Computed values

* BaAs₂Cl₈ (space group #12): PET-MAD-S 1.6+D3(BJ) (machine-learned potential) formation energy -1.33 eV per atom
* Sn₅Pb₃Si₂ (space group #44): MS0 (remark: doubtful: it includes the strain energy of another functional's geometry) formation energy 0.22 eV per atom